Computed values

the reaction SiH2F* → SiH2* + F* on Si-terminated tetragonal WSi2(112) by rev-vdW-DF2 → transition-state F–Si bond length for the bond being broken 1.73 Å, magnitude of the imaginary frequency at the transition state in the rigid-slab approximation 60 cm⁻¹, net charge on the adsorbate at the saddle point (Bader partitioning) -0.20 e, ΔE_ZPE‡ for the forward reaction -0.02 eV
SiHF_ad → SiH_ad + F_ad on IrSi (011) (Si-terminated, axes b < a < c) by rev-vdW-DF2 → transition-state F–Si bond length for the bond being broken 2.39 Å, magnitude of the imaginary frequency at the transition state in the rigid-slab approximation 28 cm⁻¹, net charge on the adsorbate at the saddle point (Bader partitioning) 0.32 e, ΔE_ZPE‡ for the forward reaction -0.03 eV
SiHF3* dissociation to SiHF2* + F* on the NiSi(111) surface exposing both Ni and Si by rev-vdW-DF2 → transition-state F–Si bond length for the bond being broken 1.76 Å, magnitude of the imaginary frequency at the transition state in the rigid-slab approximation 187 cm⁻¹, net charge on the adsorbate at the saddle point (Bader partitioning) -0.33 e, ΔE_ZPE‡ for the forward reaction -0.05 eV
F-transfer step from adsorbed SiHF to the Rh(211) surface, SiHF* → SiH* + F* by rev-vdW-DF2 → transition-state F–Si bond length for the bond being broken 2.35 Å, magnitude of the imaginary frequency at the transition state in the rigid-slab approximation 201 cm⁻¹, net charge on the adsorbate at the saddle point (Bader partitioning) 0.29 e, ΔE_ZPE‡ for the forward reaction -0.01 eV
SiF2_ad → SiF_ad + F_ad on PtSi (011) (Si-terminated, axes b < a < c) by rev-vdW-DF2 → transition-state F–Si bond length for the bond being broken 2.22 Å, magnitude of the imaginary frequency at the transition state in the rigid-slab approximation 107 cm⁻¹, net charge on the adsorbate at the saddle point (Bader partitioning) 0.12 e, ΔE_ZPE‡ for the forward reaction -0.02 eV
the reaction SiFI* → SiI* + F* on Si-terminated TaSi2(10-12) by rev-vdW-DF2 (remark: the surface itself rearranges) → transition-state F–Si bond length for the bond being broken 2.18 Å, magnitude of the imaginary frequency at the transition state in the rigid-slab approximation 146 cm⁻¹, net charge on the adsorbate at the saddle point (Bader partitioning) -0.73 e, ΔE_ZPE‡ for the forward reaction -0.02 eV
SiF* → F* + Si* on Mo(111) by rev-vdW-DF2 → transition-state F–Si bond length for the bond being broken 2.14 Å, magnitude of the imaginary frequency at the transition state in the rigid-slab approximation 167 cm⁻¹, net charge on the adsorbate at the saddle point (Bader partitioning) -0.82 e, ΔE_ZPE‡ for the forward reaction -0.02 eV
the reaction SiF2* → SiF* + F* on Si-terminated C54-TiSi2(111) precovered with 17.6 Si per nm², 1.36 nm² cell by rev-vdW-DF2 (remark: the layer has a lower arrangement that the search missed; the barrier may be far too high, as the path may not begin at the reactant's lowest pose; the surface itself rearranges; the layer rearranges into a lower form than its reference; the search may have missed a lower arrangement of the layer) → transition-state F–Si bond length for the bond being broken 2.03 Å, magnitude of the imaginary frequency at the transition state in the rigid-slab approximation 225 cm⁻¹, net charge on the adsorbate at the saddle point (Bader partitioning) -0.61 e, ΔE_ZPE‡ for the forward reaction -0.04 eV
cleavage of fluorine from surface-bound SiF3, with SiF2 and F both staying adsorbed, on Mo5Si3(110) terminated by silicon by rev-vdW-DF2 → transition-state F–Si bond length for the bond being broken 2.16 Å, magnitude of the imaginary frequency at the transition state in the rigid-slab approximation 111 cm⁻¹, net charge on the adsorbate at the saddle point (Bader partitioning) -0.74 e, ΔE_ZPE‡ for the forward reaction -0.03 eV
SiF3* dissociation to SiF2* + F* on the CoSi(100) surface exposing both Co and Si by rev-vdW-DF2 → transition-state F–Si bond length for the bond being broken 2.22 Å, magnitude of the imaginary frequency at the transition state in the rigid-slab approximation 133 cm⁻¹, net charge on the adsorbate at the saddle point (Bader partitioning) -0.57 e, ΔE_ZPE‡ for the forward reaction -0.04 eV
reaction SiF* → F* + Si* on Si-terminated MnP-type RhSi(011) (axes b < a < c) by rev-vdW-DF2 → transition-state F–Si bond length for the bond being broken 1.75 Å, magnitude of the imaginary frequency at the transition state in the rigid-slab approximation 101 cm⁻¹, net charge on the adsorbate at the saddle point (Bader partitioning) 0.23 e, ΔE_ZPE‡ for the forward reaction -0.02 eV
cleavage of fluorine from surface-bound SiFI2, with SiI2 and F both staying adsorbed, on Mo3Si(110) terminated by silicon by rev-vdW-DF2 → transition-state F–Si bond length for the bond being broken 2.28 Å, magnitude of the imaginary frequency at the transition state in the rigid-slab approximation 134 cm⁻¹, net charge on the adsorbate at the saddle point (Bader partitioning) -0.78 e, ΔE_ZPE‡ for the forward reaction -0.02 eV
cleavage of fluorine from surface-bound SiCl2F2, with SiCl2F and F both staying adsorbed, on CoSi2(111) terminated by silicon by rev-vdW-DF2 → transition-state F–Si bond length for the bond being broken 1.70 Å, magnitude of the imaginary frequency at the transition state in the rigid-slab approximation 123 cm⁻¹, net charge on the adsorbate at the saddle point (Bader partitioning) -0.37 e, ΔE_ZPE‡ for the forward reaction -0.04 eV
the reaction SiH3F* → SiH3* + F* on Si-terminated NiSi2(111) by rev-vdW-DF2 → transition-state F–Si bond length for the bond being broken 1.84 Å, magnitude of the imaginary frequency at the transition state in the rigid-slab approximation 236 cm⁻¹, net charge on the adsorbate at the saddle point (Bader partitioning) -0.31 e, ΔE_ZPE‡ for the forward reaction -0.04 eV